DFT results

[r2SCAN-L] 2H-chromium disulfide, neutral sulfur interstitial, in the chromium-rich limit, using a cell of 24 atoms (remark: doubtful: it includes the strain energy of another functional's geometry): formation energy = 3.12 eV
[LDA] Ga2Se2Te [Cc], neutral tellurium antisite on the gallium site (next to 3 Se and 1 Te), pure-element reservoirs, 40-atom supercell (remark: doubtful: it includes the strain energy of another functional's geometry): formation energy = 2.43 eV
[r2SCAN] Sr2Ir4SnSb3 [P-4m2], neutral Sb-on-Ir antisite (site 3 of 3), 30-atom cell, from the pure elements: formation energy = 1.83 eV
[PET-MAD-S 1.6+D3(BJ) (machine-learned potential)] B3N2P [C222], neutral phosphorus antisite on the boron site (next to 3 N and 1 P), pure-element reservoirs, 24-atom supercell: formation energy = 3.82 eV
[PBEsol] V3InC2 [P6_3/mmc], neutral indium vacancy, pure-element reservoirs, 48-atom supercell: formation energy = 1.40 eV
[PBEsol] Ti4TaRu3Cu2 [Cm], neutral copper antisite on the ruthenium site (site 1 of 3), pure-element reservoirs, 30-atom supercell: formation energy = 0.97 eV
[HSE06] IrPd3 [I4/mmm], neutral Ir-on-Pd antisite (site 1 of 2), 32-atom cell, Ir-rich (remark: doubtful: it includes the strain energy of another functional's geometry): formation energy = 0.36 eV
[LDA] InGaPAs [P2], neutral In-on-As antisite (site 2 of 2), 24-atom cell, from the pure elements (remark: doubtful: it includes the strain energy of another functional's geometry): formation energy = 1.79 eV
[PET-OMat-S (machine-learned potential)] ScAl2N3 [P3m1], neutral aluminum vacancy (site 1 of 4), pure-element reservoirs, 48-atom supercell: formation energy = 8.21 eV
[PBEsol] CaLa2Cu4Si4 [Immm], neutral Si vacancy (3-fold site), 33-atom cell, from the pure elements: formation energy = 2.35 eV
[PBEsol] Al2PAs [R-3m], neutral arsenic antisite on the aluminum site (next to 6 As), pure-element reservoirs, 32-atom supercell: formation energy = 0.81 eV
[AM05] ThCr2Si2-type LaCo2Si2, neutral cobalt antisite on the silicon site, pure-element reservoirs, 25-atom supercell (remark: doubtful: it includes the strain energy of another functional's geometry): formation energy = 2.50 eV
[r2SCAN+SOC] Ag3SbTe4 [C2/m], neutral Te vacancy (next to 5 Ag and 1 Sb), 24-atom cell, from the pure elements (remark: doubtful: it includes the strain energy of another functional's geometry): formation energy = 0.88 eV
[SevenNet-l3i5 (machine-learned potential)] In3Ga4P6As [Cm], neutral indium vacancy (site 3 of 3), pure-element reservoirs, 28-atom supercell: formation energy = 2.94 eV
[r2SCAN] Hf2Pt9Ga [P4/mmm], neutral Pt vacancy (site 1 of 4), 24-atom cell, from the pure elements: formation energy = 1.38 eV
[PET-OMat-S (machine-learned potential)] Sr3ZnN [Pm-3m], neutral nitrogen vacancy, pure-element reservoirs, 35-atom supercell: formation energy = 1.21 eV
[rev-vdW-DF2] Pt2SSe [P-4m2], neutral sulfur vacancy, pure-element reservoirs, 32-atom supercell: formation energy = 3.82 eV
[PET-OMat-S+D3(BJ) (machine-learned potential)] SrCaMgPSb [Cmc2_1], neutral magnesium vacancy, pure-element reservoirs, 30-atom supercell: formation energy = 2.45 eV
[PBEsol] K2SrThS4 [P2/m], neutral K vacancy (site 1 of 2), 48-atom cell, from the pure elements: formation energy = 3.51 eV
[HSE06] In2Ga3Al3N8 [Cm], neutral aluminum antisite on the gallium site (site 2 of 3), pure-element reservoirs, 32-atom supercell (remark: doubtful: it includes the strain energy of another functional's geometry): formation energy = -1.83 eV
[vdW-DF3-opt1] Y6BiAs2S3 [P-1], neutral sulfur vacancy (site 2 of 2), pure-element reservoirs, 36-atom supercell (remark: doubtful: it includes the strain energy of another functional's geometry): formation energy = 4.77 eV
[r2SCAN] Pd5AuIn2 [I4/mmm], neutral Au vacancy, 32-atom cell, from the pure elements: formation energy = 1.26 eV
[r2SCAN+D3(BJ)] In4GaAlN6 [R3], neutral interstitial copper, pure-element reservoirs, 24-atom supercell: formation energy = 3.79 eV
[r2SCAN+D4] KZnB3O6 [P-1], neutral oxygen vacancy (site 6 of 6), pure-element reservoirs, 44-atom supercell: formation energy = 6.23 eV